First-principles data

4H-silicon carbide, Cl–H defect pair (Cl_C–H_i), at the k site of the C sublattice, magnetization 1 μB (charge state +1) and 0 μB (charge state 0), metastable geometry in charge state 0 | DD-r2SCAN (remark: depends on the cell's size) | configuration coordinate displacement ΔQ for the +1/0 transition 1.06 amu^½ Å | maximum displacement of any atom between the q = +1 and q = 0 geometries 0.14 angstrom
beta-Ga2O3 (C2/m), S on O's site next to a vacancy of O, on the O site with 3 Ga neighbours at a mean 1.91 Å and the O site with 4 Ga neighbours at a mean 2.01 Å, net spin 1 μB at charge +3 and 0 μB at charge +2 | HSE06 (remark: one charge is never the lowest (negative U); the same atoms are lower as another defect; the pair isn't bound at some charges) | configuration coordinate displacement ΔQ for the +3/+2 transition 2.73 amu^½ Å | maximum displacement of any atom between the q = +3 and q = +2 geometries 0.30 angstrom
hexagonal gallium(III) nitride, Zn–vacancy defect pair (ZnGa–VGa), net magnetization 3 μB (q = -1), 2 μB (q = -2) | r²SCAN (remark: the spin is unsure; the pair isn't bound at some charges) | configuration coordinate displacement ΔQ for the -1/-2 transition 1.26 amu^½ Å | maximum displacement of any atom between the q = -1 and q = -2 geometries 0.07 angstrom